rev-vdW-DF2 predicts that SiH3 on Ni-terminated δ-Ni2Si(100) (b < a < c setting) with 2.9 PF3 nm⁻² preadsorbed (1.05 nm² cell) (remark: the layer rearranges into a higher form than its reference, and a lower one may exist) has a d(Si_ads–Ni_surf), shortest of 2.25 angstrom, a nearest-neighbor distance from adsorbate Si to surface Si of 2.88 angstrom, a d(H_ads–Ni_surf), shortest of 1.64 angstrom and a maximum Si-H bond length within the adsorbate of 1.66 angstrom.